Crystal  Space group  Theory  Bulk modulus [GPa]
C32H36FeN4  P-1  r2SCAN+rVV10  14